When the polar dissociation of an isolated SiHFCl molecule to SiHCl⁺ and F⁻ by electron impact is calculated with r2SCAN-D4//ωB97X-D3(BJ) (remark: not checked against measurements), the thermochemical threshold E_th(0 K) is 11.00 eV. We ran PBE0-D3(BJ)//ωB97X-D3(BJ) on the gas-phase dissociative ionization e⁻ + H2NO → NH2⁺ + O + 2 e⁻ (remark: not checked against measurements) and found that its thermochemical threshold E_th(0 K) is 15.05 eV. We ran ωB97M-V//ωB97X-D3(BJ) on the gas-phase dissociative electron attachment e⁻ + Hf(NH2)2(NMe2) → Hf(NH2)2⁻ + NMe2 (remark: not checked against measurements) and found that its thermochemical threshold E_th(0 K) is 3.66 eV. We ran B2GP-PLYP-D3(BJ)//ωB97X-D3(BJ) on Cl atom elimination from InCl3 upon gas-phase electron capture to leave the InCl2⁻ anion (remark: not checked against measurements) and found that its thermochemical threshold E_th(0 K) is 0.25 eV. We ran CCSD(T)//ωB97X-D3(BJ) on the gas-phase EI fragmentation pathway Zr(SH)3 + e⁻ → [Zr(SH)2]⁺ + SH + 2e⁻ (remark: not checked against measurements) and found that its thermochemical threshold E_th(0 K) is 10.86 eV. We ran PBE0-D3(BJ)//ωB97X-D3(BJ) on the gas-phase dissociative electron attachment e⁻ + MoMeF2 → MoF2 + CH3⁻ (remark: not checked against measurements) and found that its thermochemical threshold E_th(0 K) is 2.69 eV. When dissociative ionization of gaseous ReO2(NH2) by electron impact to give ReO2 + NH2⁺ + 2 e⁻ is calculated with CCSD(T)//ωB97X-D3(BJ) (remark: not checked against measurements; some of this molecule's thresholds have a large triples correction), the thermochemical threshold E_th(0 K) is 15.80 eV. When the SnCl(NH2)2⁺ + Cl + 2e⁻ channel in electron ionization of gaseous SnCl2(NH2)2 is calculated with ωB97M-V//ωB97X-D3(BJ) (remark: not checked against measurements), the thermochemical threshold E_th(0 K) is 11.07 eV.